crystal; case; theory; remark; E_ads − E_ads(clean surface), positive if weaker [eV]
HCO on CO/Ru(0001) at a precoverage of 9.8 CO/nm²; cell cross-section 1.02 nm^2; RPBE//rev-vdW-DF2; "the same calculation in rev-vdW-DF2 missed its lab check on clean surfaces; an adsorbed state may be short-lived"; 0.52
additional H adatom on Mo(321) already carrying 7.8 H atoms/nm²; cell cross-section 1.67 nm^2; optB88-vdW//rev-vdW-DF2; "the same calculation in rev-vdW-DF2 missed its lab check on clean surfaces; the clean surface's cell may differ in width"; 0.10